According to PBEsol, Al diffusion along the coincidence interface of Ru(0001) with Ta-terminated WC-type TaN(0001) (domain-matched at 16:13 surface unit cells, 13.9° twist, TaN carrying strains of 2.2% and 2.2%) (remark: the same calculation in r2SCAN missed its lab check; an idealized interface) has an E(substitutional Al) − E(most stable Al state there) of 0.00 eV and an energy of the Al–vacancy complex on Ru sites above the most stable Al configuration there of 1.43 eV.
According to PBEsol, Al diffusion along the Σ7 (321)[-111] symmetric tilt grain boundary in fcc Rh (remark: the same calculation in r2SCAN missed its lab check) has an E(substitutional Al) − E(most stable Al state there) of 0.00 eV, an energy of the Al–vacancy complex on Rh sites above the most stable Al configuration there of 0.99 eV and an excess energy of interstitial or interstitialcy Al over the most favorable Al state there of 1.00 eV.